formula	symmetry	case	theory	surface energy [J/m²]
Cu2ZnSnS4 (110) surface	I-4, No. 82	-	r²SCAN	0.9
BaAuSi	P213	(520) surface	r²SCAN	0.7
CsVN2	Fd-3m	(111) surface	r²SCAN	1.1
Zr8C5O4	C2/m	(311) surface	r²SCAN	1.5